DFT results

Formula & Symmetry & Theory & Remark & Electron effective mass [m0] \\
\hline
CsK2Br3 & P-3m1, no. 164 & r²SCAN & - & 0.39 \\
B4CO4 & I-4, no. 82 & HLE17 & doubtful & 0.62 \\
Si4Se7S & P3m1, no. 156 & LDA & doubtful: the gap is so narrow that the bands may be inverted & 0.38 \\
RbBiSe2 & R-3m & vdW-DF2 & - & 0.17 \\
Be2Br3I & Cm, no. 8 & LDA & - & 0.52 \\
Cd2Hg3S3Se2 & Imm2, no. 44 & r²SCAN & doubtful: the gap is so narrow that the bands may be inverted & 0.03 \\
Li2CdSiSe2Te2 & C2, no. 5 & HSE06 & - & 0.19 \\
VCr3SeS5 & P1 & r²SCAN & not the ground state & 1.83 \\
Ga2Sb2Te5Se & Cm, no. 8 & HSE06+D3(BJ) & doubtful & 0.31 \\
Mg4GeSe4S & Cm, no. 8 & HSE06 & - & 0.14 \\
CsCuTe & P-6m2 & PBEsol & - & 0.12 \\
NaLi2Lu3S6 & C2/m, no. 12 & r²SCAN+D4 & doubtful & 0.46 \\
SrAl2Se4 & I422, no. 97 & PBEsol & - & 0.35 \\
Zn2HgPI3 & Pm, no. 6 & PBEsol & - & 0.18 \\
Hg2Cd2Se2TeS & P1, no. 1 & HSE06 & - & 0.06 \\
TlSrSCl & R3m, no. 160 & HSE06 & doubtful & 0.34 \\
TiIrBi & F-43m, no. 216 & MGGAC & - & 0.71 \\
Al4P2AsSb & R3m, no. 160 & r²SCAN+D3(BJ) & - & 0.34 \\
MgAgGaTe3 & Cm, no. 8 & PBEsol & doubtful: the gap is so narrow that the bands may be inverted & 0.07 \\
MgHgTe2 & P3m1 & rev-vdW-DF2 & doubtful: the gap is so narrow that the bands may be inverted & 0.03 \\
OsPSb & Pmn2_1, no. 31 & PBEsol & - & 0.61 \\
InGaSSe & R3m, no. 160 & rev-vdW-DF2 & - & 0.12 \\
Mg2CdZnSe3S & Cm, no. 8 & r²SCAN & - & 0.18 \\
Sr2SeH2 & I4/mmm, no. 139 & r²SCAN & - & 0.45 \\
Ca2Li2SeTeF2 & P4mm, no. 99 & r²SCAN & - & 0.40 \\
Cd4MgTe5 & I-4m2, no. 119 & r²SCAN & - & 0.12 \\
Cd2MgSTe2 & Cm & TASK & - & 0.22 \\
YInS3 & R3c & r²SCAN & - & 0.50 \\
Sc5GaN6 & P2/m, no. 10 & HSE06 & - & 0.29 \\
YNbO4 & Cmmm, no. 65 & r²SCAN & - & 0.89 \\
Mg4Bi2AsPO12 & Amm2, no. 38 & r²SCAN & - & 0.82 \\
BaSnZr2O6 & Imm2, no. 44 & HLE16 & - & 0.84 \\